formula  symmetry  theory  remark  E_mix (ref. In2Ga2Se3Te and In2Ga2S3Te, both Cm) [meV/atom]
Ga2In2Se2STe  #8  r2SCAN  doubtful: it includes the strain energy of another functional's geometry  10.02